Simulation summary

Calculations on U2N2Te (space group No. 139) with LDA yield an average DOS within approximately ±0.4 eV of the Fermi level of 1.832 states/eV per atom, a degree of spin polarisation around EF of 81.10 % and a largest atomic spin magnetic moment of 1.455 μ_B. With rMS-RPBEl, we obtain for Ir substituting for Rh (14-fold site) in Rh3NiAl4 (space group P4/mmm) (1 in 12) an average DOS within approximately ±0.4 eV of the Fermi level of 0.347 states/eV per atom. Calculations on a Sb substitutional on P (next to 3 Cu and 6 Mn) in Mn3Cu9La2P7 (space group No. 174) (site fraction 1/14) with r2SCAN (remark: not the ground state) yield an average DOS within approximately ±0.4 eV of the Fermi level of 0.223 states/eV per atom, a degree of spin polarisation around EF of -12.96 %, a net spin magnetic moment per cell of 28.37 μ_B and a largest atomic spin magnetic moment of 4.141 μ_B. With BEEF-vdW, we obtain for Ga3Zn6Sr2 (space group No. 189) an average DOS within approximately ±0.4 eV of the Fermi level of 0.417 states/eV per atom. With HSE06+D3(BJ), we obtain for a neutral Sn-on-Se antisite (site 1 of 8) in Pt3Sn2S2Se8 (space group No. 156) (45-atom supercell) an average DOS within approximately ±0.4 eV of the Fermi level of 0.113 states/eV per atom. Calculations on a neutral interstitial H atom in Au3Pt (space group No. 12) (32-atom supercell) with PBEsol yield an average DOS within approximately ±0.4 eV of the Fermi level of 0.293 states/eV per atom. Calculations on NiFe2W (space group No. 123) with PBEsol yield an average DOS within approximately ±0.4 eV of the Fermi level of 0.858 states/eV per atom, a degree of spin polarisation around EF of -23.10 % and a largest atomic spin magnetic moment of 0.986 μ_B. Calculations on a vanadium substitutional on Al in L21 AlRu2Nb (site fraction 1/8) with PBEsol yield an average DOS within approximately ±0.4 eV of the Fermi level of 0.289 states/eV per atom, a degree of spin polarisation around EF of 16.43 %, a net spin magnetic moment per cell of 0.912 μ_B and a largest atomic spin magnetic moment of 0.658 μ_B. Calculations on Zr3Fe2Si4 (space group No. 12) with LDA yield an average DOS within approximately ±0.4 eV of the Fermi level of 0.585 states/eV per atom. With r2SCAN+SOC, we obtain for La substituting for Ti (7-fold site) in Ti5Se4 (space group I4/m) (6.67% La) an average DOS within approximately ±0.4 eV of the Fermi level of 0.757 states/eV per atom. With TM, we obtain for InGaNAs (space group Pmm2) an average DOS within approximately ±0.4 eV of the Fermi level of 0.171 states/eV per atom. With HSE06, we obtain for an Al substitutional on In (12-fold site) in In4Ca3Ge2 (space group No. 157) (site fraction 1/12) an average DOS within approximately ±0.4 eV of the Fermi level of 0.311 states/eV per atom. With r2SCAN, we obtain for Fe2Ag2Sr3O5S2 (space group No. 139) (remark: not the ground state) an average DOS within approximately ±0.4 eV of the Fermi level of 0.164 states/eV per atom, a degree of spin polarisation around EF of -62.14 % and a largest atomic spin magnetic moment of 3.814 μ_B. Calculations on a W substitutional on Cr in AlCr4V (space group No. 216) (site fraction 1/16) with PBEsol yield an average DOS within approximately ±0.4 eV of the Fermi level of 0.612 states/eV per atom. With PBEsol, we obtain for InAl3SbTe3 (space group No. 71) an average DOS within approximately ±0.4 eV of the Fermi level of 0.335 states/eV per atom and a mixing enthalpy with respect to I4/mmm In4SbTe3 and I4/mmm Al4SbTe3 of 17.97 meV per atom. Calculations on Mo5B3 (space group No. 69) with LDA yield an average DOS within approximately ±0.4 eV of the Fermi level of 0.526 states/eV per atom.